First-principles data

* wurtzite AlN, Au_{i} center, charge +1: r2SCAN (remark: rough, as an atom is too loosely held to be harmonic) spring constant for stretching between gold and the closest nitrogen atom 22.4 eV/Å², Au–N stretching force constant for the 2nd nearest N atom 13.2 eV/Å², spring constant for stretching between gold and the closest aluminum atom 15.6 eV/Å², Au–Al stretching force constant for the 2nd nearest Al atom 9.9 eV/Å²
* TiN(111), with a full layer of NH in the places of the next N, Cl atom (bonded to Zr; accepting an H bond from N; one of 4 alike) of intact adsorbed ZrCl4, coverage 1.08 per nm²: r2SCAN ΔSCF on r2SCAN+rVV10 geometries (remark: its lab check passed, but had no case like this; an idealized termination) Cl 2p3/2 binding energy (referenced to the Fermi level, calibrated to one measured line) 197.94 eV
* alpha-Al2O3 (R-3c), C on O's site next to N on O's site, charge +2, C1 symmetry, atom: the defect's C, with 1 N, 1 O and 3 Al as neighbours: r2SCAN largest eigenvalue of the on-site force-constant matrix (all other atoms held fixed) 35.6 eV/Å², intermediate principal value of the onsite force-constant tensor Φ_ii (all other atoms clamped) 19.6 eV/Å², on-site IFC (softest axis, other atoms fixed) 14.5 eV/Å²
* β-Si3N4(0001) with 6.0 NH2 and 6.0 NH per nm², band of the N-H stretch of hydrogen-bonded NH2 bonded to Hf and Si (one mode per cell) at the reacting site before the step N-HfCl(NH2)2* + NH3 → N-Hf(NH2)3* + HCl (earlier: HfCl4 binds at N-H and loses Cl as HCl, then NH3 replaces the grafted group's Cl with NH2, releasing HCl (twice)), 1.5 nm² cell: PBEsol (remark: such values missed their lab check in r2SCAN+rVV10) vibrational frequency in the harmonic approximation 2963 cm⁻¹
* OH-terminated α-cristobalite SiO2(101) with 4.9 single Si-OH groups per nm², band of the Si-O stretch of OH bonded to Si (mixed with the bend of OH bonded to Si; motion of the slab's own bonds; 6 modes per cell) at the reacting site before the step O-H* + HfCp(NMe2)3 → O-Hf(C5H5)(NMe2)2* + HNMe2, 1.6 nm² cell: rev-vdW-DF2 (remark: not checked against measurements) infrared intensity per cell for polarization perpendicular to the surface 410 km/mol
* amorphous In-Ga-Zn-O (In:Ga:Zn = 4:1:1), O atom (neighbours In at 2.10 Å (which has 6 O), In at 2.13 Å (6 O), In at 2.18 Å (5 O), In at 2.39 Å (4 O); 3.07 Å from the defect) at an O vacancy (charge 0; the missing O was bonded to 4 In; nearest metals In at 1.9 Å, In at 2.2 Å, In at 2.3 Å, In at 2.7 Å and In at 3.9 Å), 1 eV broadening, energy scale calibrated to ZnO's measured peak: r2SCAN with half a core hole (remark: not checked against measurements; a learned potential made the glass) peak photoabsorption cross section in the single-peaked O K-edge spectrum 1.40 Mb
* TaP (I41md), free-standing 0.57 nm thick (001) film, 4 atomic layers, unlike faces with the top one Ta-terminated, with 9 O atoms/nm² adsorbed in an ordered layer on the top face: PBEsol on rescaled r2SCAN geometries N(E_F) per atom of the conductor 0.318 states/(eV atom)
* V_O in a-Ga-Zn-O (Ga:Zn = 1:1), 162-atom sample no. 1: HSE06 + transition-state theory with r2SCAN prefactors (remark: a learned potential made the glass; not checked against measurements) log10 D_0 (cm²/s), q = +2, 100–400 °C -0.5
* Si(111)–CH3, one impact of a neutral 25 eV Ar atom, incident along the normal, on a line that passes 1.03 Å from H 2.3 Å above the top and 1.30 Å from H 2.3 Å above the top, slab at 0 K, at the moment of the greatest force on the projectile: r2SCAN+rVV10 on r2SCAN geometries (remark: not checked against measurements; one trajectory, not a mean) potential energy referenced to the undisturbed surface and a distant projectile 16.32 eV
* 6-cation-layer unsupported (101) slab of anatase TiO2 (space group I41/amd), 2×1 cell, bare, doped with 2 Lu for Ti and 1 O vacancy per 39 Å² cell, dopants in the outermost cation layer: one-shot HSE06 on r2SCAN+rVV10 orbitals and geometries (remark: not checked against measurements; one-shot gaps come out too wide in this compound; the k-mesh can miss a band edge; 4f levels left out) χ (dopant-side surface) 3.19 eV, electron affinity of the far surface 4.24 eV, calculated energy gap (counting any surface states) 4.15 eV
* amorphous Ga2O3, O atom (neighbours Ga at 1.84 Å (which has 4 O), Ga at 1.89 Å (5 O), Ga at 1.97 Å (5 O); H at 2.25 Å; 2.24 Å from the defect) at interstitial H (charge -1; as H on metal; nearest metals Ga at 1.5 Å, Ga at 2.4 Å, Ga at 3.1 Å, Ga at 3.2 Å and Ga at 3.3 Å): r2SCAN ΔSCF (remark: not checked against measurements; a learned potential made the glass; usually not the lowest form at this charge; without the cell's charged background, about 0.2 eV higher per unit of positive charge) O 1s chemical shift in binding energy, referenced to the average of all O sites in the defect-free film -0.62 eV
* the gas-phase abstraction Al(N(CH3)2)3 + CH3 → Al(CH3NCH2)(N(CH3)2)2 + CH4: transition-state theory with Eckart tunneling on r2SCAN-D4//ωB97X-D3(BJ) log10(k_∞/cm³ molecule⁻¹ s⁻¹) at 100 °C -14.7, log10(k_∞/cm³ molecule⁻¹ s⁻¹) at 200 °C -14.4, log10(k_∞/cm³ molecule⁻¹ s⁻¹) at 300 °C -14.0, log10(k_∞/cm³ molecule⁻¹ s⁻¹) at 400 °C -13.8
* surface-hydroxylated anatase TiO2(001) (4.7 OH_t/nm²), N atom (bonded to 3 H, and to Ti of the surface) of intact adsorbed NH3, coverage 0.78 per nm²: r2SCAN+rVV10 (remark: the real surface's full reconstruction is left out; at best metastable, as a reacted form is lower) smallest bonded N–H distance 1.01 angstrom, largest bonded N–H distance 1.02 angstrom, d(N–Ti_surf) 2.27 angstrom, height relative to the topmost heavy atom of the surface before adsorption 0.5 angstrom
* Ni at the Cu(111)/α-quartz SiO2(0001) coincidence interface with O-terminated SiO2, one solute atom per 0.66 nm², matched at 4:1 surface cells, rotated by 0°, SiO2 strained by 2.8% and 2.8%: RPBE (remark: not checked against measurements; an idealized interface, with no sites tried inside the SiO2) segregation energy at the preferred site with respect to the substitutional position in bulk Cu (negative = exothermic) -0.03 eV
* tetragonal Ta4N3 (I4/mmm, no. 139), Re interstitial migration, vacancy-ordered rock-salt structure: r2SCAN (remark: not checked against measurements; the ideal crystal is unstable in this method) barrier to long-range 3D migration 2.83 eV, formation energy of the highest transition state for Re migration, referenced to bulk Re 11.09 eV
* aqueous half-reaction [GeCl(OH)3] + 2 e⁻ ⇌ [GeOCl(OH)]²⁻ + H2O: ωB97M-V/SMD//B3LYP-D4 with 12 explicit outer waters (remark: the method's mean absolute error on like measurements is 0.19 V) standard reduction potential vs. SHE -0.76 V
* wurtzite ZnO (P63mc), N on O's site next to interstitial Zn, in its lowest form at each charge: r2SCAN (remark: not checked against measurements) P_min (q = +1, E_F at VBM), lowest principal value of the elastic dipole tensor P_ij (P > 0 for expansion) 10.5 eV, middle eigenvalue of the elastic dipole tensor, charge state +1, E_F at the valence band maximum (positive for lattice expansion) 13.5 eV, elastic dipole tensor, max. principal value (q = +1, E_F at VBM, > 0 for expansion) 14.5 eV
* a-In-Ga-O (cation ratio In:Ga = 3:1), O atom (bonded to 3 In at 2.06 to 2.14 Å), defect-free, quenched sample 8: r2SCAN with semicore states (remark: such values missed their lab check; a learned potential made the glass) C_Q(¹⁷O) 4.75 MHz
* zinc-blende GaAs, Sb_{Ga} center, in its lowest form at each charge: r2SCAN principal value of the isotropic elastic dipole tensor, P, for q = +1 and E_F = E_VBM (positive = expansive) 8.5 eV
* a-In-Zn-O (cation ratio In:Zn = 5:1), O atom (bonded to 2 In and 2 Zn; 3.42 Å from the defect) at an O vacancy (charge +2; the missing O was bonded to 3 In and 1 Zn; nearest metals Zn at 1.3 Å, In at 2.3 Å, In at 2.4 Å, In at 2.9 Å and Zn at 3.2 Å): HSE06 on r2SCAN geometries (remark: such values missed their lab check; a learned potential made the glass; includes a lasting rearrangement of the glass) C_Q(¹⁷O) 2.64 MHz
* bare Ta(110), Si atom (in ClH2Si; bonded to 2 H and Cl, and to 3 Ta of the surface) of the adsorbed product of the step SiH2Cl2 → SiH2Cl* + Cl*, coverage 0.81 per nm²: r2SCAN on r2SCAN+rVV10 geometries (remark: the product may have lower forms) Si Bader charge (ground state) 1.09 e, Bader charge on Si in the core-hole state, including the charge of the hole 0.22 e, Bader electrons gained by the adsorbate upon core-hole creation (overestimates the charge transfer) 1.05
* amorphous InGaZnO4 slab bearing 6.9 OH per square nanometer of surface, band of the O-H stretch of weakly hydrogen-bonded OH bonded to two Zn (the lower in wavenumber of 2 such; one mode per cell) at the reacting site before the step O-MoO2Cl* + H2O → O-MoO2(OH)* + HCl (earlier: MoO2Cl2 binds at O-H and loses Cl as HCl), 1.2 nm² cell: PBEsol (remark: not checked against measurements; one small patch, and a learned potential made the glass) infrared intensity per cell for polarization perpendicular to the surface 6.8 km/mol
* prereactive complex in the gas-phase abstraction reaction of Br atoms with Al(CH3)3 forming Al(CH2)(CH3)2 and HBr, doublet: PW6B95-D3(BJ)//ωB97X-D3(BJ) (remark: not checked against measurements) enthalpy relative to the separated reactants at 298 K -133.9 kJ/mol
* gaseous InBr3(CO), name: tribromo(carbonyl)indium: binary-encounter-Bethe (BEB) theory on G0W0 levels//ωB97X-D3(BJ) (remark: not checked against measurements) electron kinetic energy at the ionisation cross-section peak (E_peak) 68 eV
* ZrHfO4 (Pc, no. 7), Ti_{Hf}-Sc_{Hf} complex, polar orthorhombic phase, Hf and Zr in alternate (001) planes, charge -1: r2SCAN (remark: such values missed their lab check, which had only other elements) Zr 3d binding energy shift relative to defect-free bulk in the initial-state approximation (single atom 3.3 Å from the defect centre) -0.27 eV
* F on an interstitial site of the Si-terminated NiSi2(111) / N-terminated TiN(111) coincidence interface, one solute atom per 0.88 nm², matched at 7:12 surface cells, rotated by 10.9°, TiN strained by -2.8% and -2.8%: PBEsol (remark: not checked against measurements; an idealized interface, with no sites tried inside the TiN) E_seg,min (bulk interstitial reference in NiSi2, negative = bound) -2.03 eV
* Mn substituting for Ru at the Σ5 (210)[001] symmetric tilt grain boundary in CsCl-type RuAl, 0.84 solute atoms per nm²: LDA + Landauer transport (remark: the same calculation in r2SCAN missed its lab check on pure metals' clean boundaries; what a magnetic solute adds depends strongly on the functional; may not be converged) spin-up RA product 3.64 fΩ m², specific resistance for spin-down electrons 3.69 fΩ m²
* gas-phase ligand exchange Ir(EtCp)(CO)2 + AlH3 → IrH(CO)2 + AlH2(EtCp): transition-state theory with Eckart tunneling on ωB97M-V//ωB97X-D3(BJ) (remark: not checked against measurements; in ωB97M-V at 300 °C it's limited by the products' separation, so only an upper bound; one step's saddle wasn't found in DFT) log10(k_∞/k_coll) at 100 °C -14.2, log10(k_∞/k_coll) at 200 °C -10.7, log10(k_∞/k_coll) at 300 °C -8.6, log10(k_∞/k_coll) at 400 °C -7.6
* bixbyite Sc2O3, H_{i}-F_{O} complex, charge -1, C1 symmetry, local vibrational mode: the 2nd highest of 3: r2SCAN proportion of the vibrational mode's kinetic energy localised on the hydrogen of the defect 0.97, angle of the mode eigenvector to a ⟨110⟩ axis at the defect's hydrogen atom 4 deg
* AlP (F-43m) with Mg on 6.25% of the Al sites (1.5×10²¹ cm⁻³), periodic array of neutral dopants, at the undoped r2SCAN lattice, no spin-orbit coupling: HSE06 on r2SCAN geometries (remark: not checked against measurements) doping-induced shift of the lowest sublevel of the split valence band edge -0.562 eV, spectral weight carried by the lowest component of the split valence band maximum 8 %, doping-induced shift of the second-lowest sublevel of the split valence band edge 0.130 eV, spectral weight w of the second-lowest-lying state split from the VB edge 91 %
* bare monoclinic ZrO2(001) substrate, ordered monolayer of the carboxylic acid C13H26O2 (R-COOH → RCOO* + H*, R = dodecyl, H* on a surface anion): rev-vdW-DF2 (remark: this kind of calculation missed its lab check; at one density or more, includes a rearrangement of the surface) molecular surface concentration (2.48 or 3.73, whichever has the lower energy per molecule) 2.48 molecules/nm²
* CH3OH* → CH3* + OH* on C6H6-precovered Mo(110) (1.7 C6H6/nm²), 1.75 nm² cell: RPBE//rev-vdW-DF2 (remark: not checked against measurements) reaction energy with each species adsorbed separately -1.44 eV